DFT results

[r²SCAN] hydrogen interstitial (H_i) in amorphous Ga-Sn oxide with Ga:Sn = 1:1, total charge +1, hydroxyl with metal–O distances 2.11 Å (Ga), 2.11 Å (Sn), 2.11 Å (Ga), H lying 1.96 Å from the nearest other O (remark: a learned potential made the glass; this method's wavenumbers just missed their lab check): ν_O-H (harmonic) = 3448 1/cm, O-H bond length = 0.980 Å, net atomic charge of H from Bader analysis = 0.61 e
[r²SCAN] hydrogen interstitial (H_i) in amorphous In-Nb oxide with In:Nb = 5:1, q = +1, hydroxyl site: O coordinated by In (2.18 Å), In (2.21 Å), Nb (2.35 Å), next O 1.73 Å away from H (remark: a learned potential made the glass; this method's wavenumbers just missed their lab check): ν_O-H (harmonic) = 3225 1/cm, O-H bond length = 0.990 Å, net atomic charge of H from Bader analysis = 0.62 e